We ran DFT-LDA on the (010) surface of monoclinic ZrO2 (P21/c) (7.9 Å film) (remark: doubtful: it includes the strain energy of another functional's geometry) and found that its specific surface energy is 2.59 J m⁻². As measured, ZrO2 (monoclinic, P21/c) has a mean surface energy of 1.9 J/m² (surface enthalpy, derived from experimental data).
We ran DFT (PBEsol) on CdMnS₂(112̄0) surface (#160) (d_slab = 6.1 Å) (remark: not the ground state; doubtful: it includes the strain energy of another functional's geometry) and found that its specific surface energy is 0.50 J m⁻².
We ran PET-OMat-S (machine-learned potential) on delafossite AgInO₂(112̄0) surface (d_slab = 4.9 Å) and found that its specific surface energy is 0.84 J m⁻².
When Pb₃GeSn₂(112̄0) surface (#156) (d_slab = 7.1 Å) is calculated with PET-OMAD-S (machine-learned potential), the specific surface energy is 0.36 J m⁻².
When bcc Fe(0 0 1) surface (#229) (d_slab = 7.0 Å) is calculated with WC (remark: doubtful: it includes the strain energy of another functional's geometry), the specific surface energy is 2.99 J m⁻². In experiments on Fe (δ, Im-3m), the mean surface energy is 2.22 J/m² (high temperature, near melting point).
When MnVP₂(0 1 0) surface (#31) (d_slab = 15.8 Å) is calculated with MACE-MPA-0 (machine-learned potential), the specific surface energy is 2.10 J m⁻².
When WGeSi(1 1 0) surface (#107) (d_slab = 9.2 Å) is calculated with vdW-DF (remark: doubtful: it includes the strain energy of another functional's geometry), the specific surface energy is 1.71 J m⁻².
We ran SevenNet-l3i5 (machine-learned potential) on a (0 0 1) slab of stishovite (SiO₂) (d_slab = 9.4 Å) and found that its specific surface energy is 2.53 J m⁻². Measurements on SiO2 (amorphous) find a mean surface energy of 0.259 J/m² (296 K, surface in air, HF solution calorimetry).
We ran DFT (PBE) on ZrTaC₂(112̄0) surface (#166) (d_slab = 8.0 Å) (remark: doubtful: it includes the strain energy of another functional's geometry) and found that its specific surface energy is 3.29 J m⁻².
We ran CHGNet 0.3.0 (machine-learned potential) on ZrSi2-type HfGe₂(0 1 0) surface (d_slab = 22.1 Å) and found that its specific surface energy is 0.65 J m⁻².
When InGaPSb(112̄0) surface (#160) (d_slab = 6.3 Å) is calculated with PBE+D3(BJ) (remark: doubtful: it includes the strain energy of another functional's geometry), the specific surface energy is 0.52 J m⁻².
We ran r²SCAN+SOC on the (111) surface of α′-Ag3In (Pm-3m) (12.2 Å film) (remark: doubtful: it includes the strain energy of another functional's geometry) and found that its specific surface energy is 0.73 J m⁻².